Simulation summary

According to PET-OMAD-S (machine-learned potential), a neutral V_Ga center (next to 6 Ga and 8 Rh) in orthorhombic Ga₃Rh₄Sc (space group Pmmm) (32-atom cell, from the pure elements) has an energy of formation of 1.78 eV.
According to DFT-PBEsol, the (100) face of tetragonal IrRuBaGe₂ (space group I4̄m2) (12.8 Å film) has a calculated band gap of 0.00 eV.
According to r2SCAN+D3(BJ)-ATM, an Au_Cu center (site 1 of 4) in triclinic Cu₄Pt₅ (space group P1) (1 in 16) (remark: doubtful: it includes the strain energy of another functional's geometry) has a substitution energy E_sub of 0.39 eV.
According to DFT-PBEsol, a (100) film of ScPd7Ge2 (about 8 Å thick (on the ordered crystal's own axes), with Cu for the outermost Pd) (remark: doubtful: the cells may differ in a second way, such as a distortion that only some of them made, so their differences needn't come from the stated change) has an average DOS within approximately ±0.2 eV of the Fermi level of 0.436 states/eV per atom.
According to r2SCAN+rVV10+SOC, Ga substituting for Sn (6-fold site) in SrRuSn3 (space group I4mm) (1 in 15) (remark: doubtful: it includes the strain energy of another functional's geometry) has a substitution energy E_sub of 0.06 eV.
At the OFR2 level, a neutral Sr_La center in orthorhombic Ti₂LaSrO₆ (space group Pmn2₁) (40-atom cell) shows an average DOS within approximately ±0.4 eV of the Fermi level of 0.249 states/eV per atom.
At the DFT-r2SCAN level, a Sr_Ca center in tetragonal Pt₃Sc₂Ca (space group P4/mmm) (1 in 4) shows an average DOS within approximately ±0.4 eV of the Fermi level of 0.488 states/eV per atom.
At the r2SCAN+rVV10 level, the (110) face of monoclinic V₃CaO₈ (space group C2/m) (14.0 Å film) shows an ionization potential of 5.30 eV.
At the DFT-HSE06 level, the (010) surface of V5Ge (space group Cmmm) (18.4 Å film) (remark: doubtful: it includes the strain energy of another functional's geometry) shows an E_surf of 3.25 J/m2.
According to DFT-PBEsol, a neutral Sn vacancy in In9GaSn2 (space group P4/mmm) (24-atom cell, from the pure elements) has an energy of formation of 0.49 eV.
At the DFT-HSE06 level, the (010) face of orthorhombic AgPt (space group Pmmn) (11.8 Å film) shows a calculated band gap of 0.00 eV.
According to optB86b-vdW, orthorhombic Sn₆SiGe₃ (space group Imm2) has an average DOS within approximately ±0.4 eV of the Fermi level of 0.136 states/eV per atom.
According to HSE06+D3, trigonal antimony selenobromide (space group P3m1) has an elastic tensor component C44 of 5.47 GPa and a VRH Poisson's ratio of 0.269.
At the DFT-r2SCAN level, the (101) surface of Ti2Ag (space group I4/mmm) (14.1 Å film) shows an average DOS within approximately ±0.2 eV of the Fermi level of 0.854 states/eV per atom.
According to DFT-r2SCAN, an Ir_Pd center in rhombohedral PdCsF₆ (space group R3̄m) (1 in 8) has a substitution energy E_sub of -4.39 eV.
At the PET-MAD-S 1.6 (machine-learned potential) level, a neutral V_W center (next to 8 W) in tetragonal Mo₂W₅Ta (space group I4/mmm) (32-atom cell, from the pure elements) shows an energy of formation of 3.74 eV.